DFT results

| Crystal | Space group | System | Theory | Result |
|---|---|---|---|---|
| Sc4GeAs3 | Pm-3m | - | phonons alone in r2SCAN, at 300 K | electronic mean free path ℓ at T = 300 K calculated with r²SCAN 13.6 nm |
| In3CdSb4 | P-43m | - | linear response in PBEsol | λ_ep 0.33 |
| LuRb2CsF6 | P2_1/c | - | r2SCAN | ΔH_f -3.6 eV per atom |
| RuAsTe | P2_1/c | temperature: 300 | Boltzmann equation in PET-OMat, on a structure that the potential relaxed and DFT didn't | direction-averaged lattice thermal conductivity at 300 K from the phonon BTE with a machine-learning interatomic potential 17.14 W m-1 K-1; lattice thermal conductivity along the most conductive direction at 300 K from the Boltzmann transport equation with a machine-learned potential 18.11 W m-1 K-1; lattice contribution to the thermal conductivity at 300 K, minimized over direction (Boltzmann equation, ML interatomic potential) 15.56 W m-1 K-1; max/min LTC anisotropy at 300 K (MLIP-BTE) 1.16; direction-averaged LTC in the isotopically pure limit at 300 K (MLP-based phonon BTE) 18.07 W m-1 K-1; average phonon linewidth-to-frequency ratio at 300 K from the Boltzmann transport equation with a machine-learned interatomic potential 0.2 % |
| Pb2Pt3Te2 | P-3m1 | - | r2SCAN+rVV10 | width of the photon-energy interval showing hyperbolic behaviour 0.00 eV; chroma C* 1; lightness L* 81; redness (a*) -1; colour coordinate b* 0.00; minimum plasma frequency over polarization directions 3.38 eV |
| Al2LiSbSe2 | I-4m2 | - | r2SCAN+rVV10 | cell volume per atom 25 Å³ per atom |
| BiCuBr | R-3m | - | r2SCAN+rVV10 | electron DOS mass 0.06 mₑ; lightest principal electron mass 0.04 mₑ; maximum directional electron effective mass 0.19 mₑ; interband spacing to the next-higher band at the electron band edge 2.08 eV; m*_DOS,h 1.60 mₑ; hole effective mass in the lightest direction 0.28 mₑ |
| La2ZnSb | Fm-3m | - | r2SCAN+rVV10 | cell volume per atom 28 Å³ per atom |